Simulation summary

| formula | method | result |
|---|---|---|
| Sb_Si at the a-Ti0.50Si0.50/Si contact (plane 4, site 6, 4 Si neighbours, wide sample 6) | r²SCAN (VASP, relaxed) | segregation energy relative to the bulk -0.46 eV; electron SBH shift -0.392 eV; dopant-induced volume change ΔV 6.72 Å3 |
| silicon contacted by amorphous Ti0.50Si0.50 (sample 10) with B in place of Si at site 2 of plane 5 (4 neighboring Si atoms) | r²SCAN (our DFT code, on VASP's structure, k points: 4) | segregation energy relative to the bulk -0.38 eV; electron SBH shift 1.102 eV |
| a-Ti0.50(Si,Ge)0.50/Si0.5Ge0.5 junction (sample 6) with one Ge atom of the amorphous film (site 6, next to 5 Ti and 2 Si) replaced by Sb | HSE06 + spin-orbit coupling | segregation energy relative to the bulk -0.95 eV; electron SBH shift -0.048 eV |
| Sb_Si in the film at the a-Y0.33Si0.67/Si interface (sample 4, site 3, neighbors: 3 Y, 3 Si) | HSE06 + spin-orbit coupling | segregation energy relative to the bulk -1.42 eV; electron SBH shift 0.210 eV |
| silicon contacted by amorphous Ti0.33Si0.67 (sample 4) with Ga in place of Si at site 2 of plane 2 (4 neighboring Si atoms) | r²SCAN (VASP, unrelaxed, cells: 4) | segregation energy relative to the bulk -0.54 eV; electron SBH shift 0.574 eV |
| P in a void of the film (site 1, with 4 Ti, 2 Ge and 1 Si as neighbours) at a contact of amorphous Ti0.62(Si,Ge)0.38 on Si0.5Ge0.5, sample 4 | r²SCAN (VASP, relaxed) | segregation energy relative to the bulk -1.07 eV; electron SBH shift 0.032 eV; dopant-induced volume change ΔV 6.78 Å3 |
| S-for-Ge substitution at plane 5, site 6 (1 Ge + 3 Si coordination) in wide sample 3 of the a-Ti0.50(Si,Ge)0.50-on-Si0.5Ge0.5 contact | HSE06 + spin-orbit coupling | segregation energy relative to the bulk -0.84 eV; electron SBH shift -0.725 eV |
| arsenic impurity occupying germanium site 2 in plane 3, surrounded by 3 Ge and 1 Si, at an amorphous Ni0.50(Si,Ge)0.50 contact on Si0.5Ge0.5 (sample 3) | HSE06 + spin-orbit coupling | segregation energy relative to the bulk -0.96 eV; electron SBH shift -0.432 eV |
| silicon contacted by amorphous Ti0.50Si0.50 (sample 14) with As in place of Si at site 4 of plane 3 (4 neighboring Si atoms) | HSE06 + spin-orbit coupling | segregation energy relative to the bulk -0.91 eV; electron SBH shift -0.085 eV |
| selenium atom replacing silicon at film site 8, with 5 titanium and 3 silicon neighbours, in wide sample 9 of an amorphous Ti0.50Si0.50 contact to silicon | HSE06 + spin-orbit coupling | segregation energy relative to the bulk -1.59 eV; electron SBH shift 0.003 eV |
| silicon contacted by amorphous Ti0.50Si0.50 (sample 11) with P in place of Si at site 1 of plane 5 (4 neighboring Si atoms) | HSE06 + spin-orbit coupling | segregation energy relative to the bulk -0.29 eV; electron SBH shift -0.685 eV |
| silicon contacted by amorphous Ti0.33Si0.67 (sample 4) with Al in place of Si at site 2 of plane 2 (4 neighboring Si atoms) | HSE06 + spin-orbit coupling | segregation energy relative to the bulk -0.69 eV; electron SBH shift 0.430 eV |
| Ga substituting for Si in atomic plane 2 of the interface between amorphous Ti0.50(Si,Ge)0.50 and Si0.5Ge0.5 (site 2, coordinated by 2 Ge and 2 Si, sample 3) | r²SCAN (VASP, relaxed) | segregation energy relative to the bulk -0.43 eV; electron SBH shift 0.190 eV; dopant-induced volume change ΔV -4.84 Å3 |
| a-Ti0.62(Si,Ge)0.38/Si0.5Ge0.5 junction (sample 1) with one Ge atom of the amorphous film (site 7, next to 8 Ti and 1 Si) replaced by As | r²SCAN (VASP, relaxed, k points: 4) | segregation energy relative to the bulk -1.37 eV; electron SBH shift 0.013 eV; dopant-induced volume change ΔV -1.47 Å3 |
| silicon contacted by amorphous Ni0.50Si0.50 (sample 4) with Al in place of Si at site 3 of plane 2 (4 neighboring Si atoms) | r²SCAN (our DFT code, on VASP's structure, k points: 4) | segregation energy relative to the bulk -0.21 eV; electron SBH shift 0.166 eV |
| Sn substituting for Si in atomic plane 2 of the interface between amorphous Ti0.50(Si,Ge)0.50 and Si0.5Ge0.5 (site 1, coordinated by 1 Ge and 3 Si, sample 13) | HSE06 + spin-orbit coupling | segregation energy relative to the bulk 0.11 eV; electron SBH shift -0.005 eV |
| sulfur replacing silicon at site 2 (surrounded by 2 Ti and 3 Si) in atomic plane 1 of sample 13 of an amorphous Ti0.50Si0.50 contact on silicon | HSE06 + spin-orbit coupling | segregation energy relative to the bulk -1.61 eV; electron SBH shift -0.190 eV |
| In-for-Ge substitution at site 2 in plane 1 of the a-Ti0.50(Si,Ge)0.50-on-Si0.5Ge0.5 contact (coordination 2 Ti + 2 Ge + 2 Si, sample 4) | HSE06 + spin-orbit coupling | segregation energy relative to the bulk -0.85 eV; electron SBH shift 0.096 eV |
| C in a void on the film side of the a-Co0.50Si0.50/Si interface (sample 1, site 1, neighbors: 3 Si) | HSE06 + spin-orbit coupling | segregation energy relative to the bulk -1.15 eV; electron SBH shift -0.100 eV |
| tin atom replacing silicon at film site 10, with 4 titanium and 3 silicon neighbours, in wide sample 10 of an amorphous Ti0.50Si0.50 contact to silicon | r²SCAN (our DFT code, unrelaxed, spin orbit: False) | segregation energy relative to the bulk -0.68 eV; electron SBH shift -0.004 eV |
| Al-for-Ge substitution at site 4 in plane 2 of the a-Ti0.33(Si,Ge)0.67-on-Si0.5Ge0.5 contact (coordination 1 Ti + 3 Ge + 1 Si, sample 4) | r²SCAN (VASP, relaxed, k points: 4) | segregation energy relative to the bulk -0.89 eV; electron SBH shift 0.280 eV; dopant-induced volume change ΔV -0.154 Å3 |
| boron incorporated interstitially in an amorphous Ti0.50(Si,Ge)0.50 film contacting Si0.5Ge0.5 (site 2 of sample 16, with 3 titanium, 2 germanium and 4 silicon neighbors) | r²SCAN (VASP, unrelaxed, k points: 2) | segregation energy relative to the bulk -0.23 eV; electron SBH shift -0.214 eV |
| silicon contacted by amorphous Ti0.33Si0.67 (sample 2) with In in place of Si at site 4 of plane 3 (4 neighboring Si atoms) | HSE06 + spin-orbit coupling | segregation energy relative to the bulk -1.08 eV; electron SBH shift 0.442 eV |
| carbon impurity occupying germanium site 24, surrounded by 7 Ti, in an amorphous Ti0.50(Si,Ge)0.50 film contacting Si0.5Ge0.5 (wide sample 6) | r²SCAN (VASP, relaxed) | segregation energy relative to the bulk -0.51 eV; electron SBH shift -0.046 eV; dopant-induced volume change ΔV -13.4 Å3 |